First-principles data

Compound; System; Functional; Remark; Result
indium gallium oxide (amorphous, 1 In per 1 Ga); "Ga atom (with a share of the trapped electrons; neighbours O at 1.88, 1.91 and 1.95 Å; nearest metal Ga at 2.56 Å; 1.7 Å from the defect) at an O vacancy (charge 0; the missing O was bonded to 1 In and 2 Ga; nearest metals Ga at 1.7 Å, Ga at 1.7 Å, In at 2.5 Å, In at 2.9 Å and Ga at 3.2 Å)"; HSE06 on r²SCAN geometries; "such values missed their lab check; a learned potential made the glass"; "nuclear quadrupole coupling constant C_Q of ⁷¹Ga 19.6 MHz; EFG asymmetry parameter η 0.75"
gallium zinc oxide (amorphous, 2 Ga per 1 Zn); "Ga atom (bonded to 4 O; 3.17 Å from the defect) at an O vacancy (charge +2; the missing O was bonded to 2 Ga and 1 Zn; nearest metals Zn at 2.6 Å, Ga at 2.9 Å, Ga at 3.0 Å, Ga at 3.1 Å and Ga at 3.2 Å)"; r2SCAN; "such values missed their lab check; a learned potential made the glass"; "nuclear quadrupole coupling constant C_Q of ⁷¹Ga 14.5 MHz; EFG asymmetry parameter η 0.80"
Ga2O3 (amorphous); "Ga atom (bonded to 4 O; to 5 O without the defect; 3.61 Å from the defect) at an O vacancy holding two H (charge 0; as two H on metals; the missing O was bonded to 3 Ga; nearest metals Ga at 1.8 Å, Ga at 1.8 Å, Ga at 2.5 Å, Ga at 3.1 Å and Ga at 3.5 Å)"; LAK on r²SCAN geometries; "such values missed their lab check; a learned potential made the glass"; nuclear quadrupole coupling constant C_Q of ⁷¹Ga 11.5 MHz
InGaZnO4 (amorphous); "Ga atom (bonded to 5 O; 3.99 Å from the defect) at an O vacancy holding one H (charge -1; as H on metal; the missing O was bonded to 1 Ga and 2 Zn; nearest metals Ga at 1.7 Å, Zn at 1.9 Å, Zn at 2.1 Å, Ga at 3.2 Å and Ga at 3.6 Å)"; HSE06 on r²SCAN geometries; "such values missed their lab check; a learned potential made the glass; it may ionize in a larger cell; metals trap two of the electrons, and in HSE06 such forms are almost never as stable as charge +1"; nuclear quadrupole coupling constant C_Q of ⁷¹Ga 23.2 MHz
amorphous 1:3:2 indium-gallium-zinc oxide; "Ga atom (bonded to 4 O; 3.63 Å from the defect) at an O vacancy (charge 0; the missing O was bonded to 1 In, 1 Ga and 2 Zn; nearest metals Ga at 1.4 Å, Zn at 1.4 Å, In at 2.5 Å, Zn at 2.7 Å and Zn at 3.4 Å)"; LAK on r²SCAN geometries; "such values missed their lab check; a learned potential made the glass; the sign means little, as η is near 1"; nuclear quadrupole coupling constant C_Q of ⁷¹Ga 12.8 MHz